DFT results

compound & space group & method & result \\
\hline
Ag3ZnGa7 & C2/m & r2SCAN & maximum ρλ over the transport axes 15.4 ×10⁻¹⁶ Ω m² \\
Sr2Ag2Sn & P4/mbm & r2SCAN & maximum ρλ over the transport axes 36.0 ×10⁻¹⁶ Ω m² \\
MgPdAl2 & Cmcm & r2SCAN & maximum ρλ over the transport axes 19.1 ×10⁻¹⁶ Ω m² \\
AgAu2GeSe4 & I222 & r2SCAN+rVV10 & maximum ρλ over the transport axes 42.0 ×10⁻¹⁶ Ω m² \\
Mg2InGe & P21/m & r2SCAN & maximum ρλ over the transport axes 21.7 ×10⁻¹⁶ Ω m² \\
Zr5VRu4 & P4/mmm & r2SCAN & maximum ρλ over the transport axes 34.8 ×10⁻¹⁶ Ω m² \\
LaFe2P2 & I4/mmm & r2SCAN & maximum ρλ over the transport axes 31.6 ×10⁻¹⁶ Ω m² \\
Nb3As & P42/n & r2SCAN & maximum ρλ over the transport axes 31.3 ×10⁻¹⁶ Ω m² \\
Fe3Ni3Ir2 & Immm & r2SCAN & maximum ρλ over the transport axes 29.2 ×10⁻¹⁶ Ω m² \\
Ba4HfNb9O18 & P4/mmm & r2SCAN & maximum ρλ over the transport axes 726 ×10⁻¹⁶ Ω m² \\
Sr2IrIn3 & P63/mmc & r2SCAN & maximum ρλ over the transport axes 32.3 ×10⁻¹⁶ Ω m² \\
Fe3Pd6Pt & P21/m & r2SCAN & maximum ρλ over the transport axes 21.2 ×10⁻¹⁶ Ω m²; spin polarisation of the current 80 % \\
GdZn12 & I4/mmm & r2SCAN & maximum ρλ over the transport axes 24.2 ×10⁻¹⁶ Ω m² \\
NbWSi & Pnma & r2SCAN & maximum ρλ over the transport axes 16.9 ×10⁻¹⁶ Ω m² \\
La2Pd3InAl4 & P-4m2 & r2SCAN & maximum ρλ over the transport axes 38.7 ×10⁻¹⁶ Ω m² \\
ScW & P4/nmm & r2SCAN & maximum ρλ over the transport axes 33.5 ×10⁻¹⁶ Ω m² \\
La6SnP2Te3 & C2/m & r2SCAN+rVV10 & maximum ρλ over the transport axes 39.9 ×10⁻¹⁶ Ω m² \\
PdPt12Sn3 & P4/mmm & r2SCAN & maximum ρλ over the transport axes 32.9 ×10⁻¹⁶ Ω m² \\
Rh2GeSb & P21/m & r2SCAN & maximum ρλ over the transport axes 58.7 ×10⁻¹⁶ Ω m² \\
Sc6GeAs3S2 & C2/m & r2SCAN & maximum ρλ over the transport axes 38.3 ×10⁻¹⁶ Ω m² \\
CoPd5As & P4/mmm & r2SCAN & maximum ρλ over the transport axes 16.4 ×10⁻¹⁶ Ω m²; spin polarisation of the current 38 % \\
Y6In2Al & P-62m & r2SCAN & maximum ρλ over the transport axes 132 ×10⁻¹⁶ Ω m²; spin polarisation of the current 36 % \\
Ba9In4H & I4/m & r2SCAN & maximum ρλ over the transport axes 43.9 ×10⁻¹⁶ Ω m²; spin polarisation of the current -7 % \\
LaNiC & P-1 & r2SCAN & maximum ρλ over the transport axes 22.4 ×10⁻¹⁶ Ω m² \\